Computed values

We ran DFT (r2SCAN) on tetragonal B3 N2 P1 in I-4m2 (+0.75% (110) biaxial strain) and found that its strain perpendicular to the (110) plane is -0.325 %.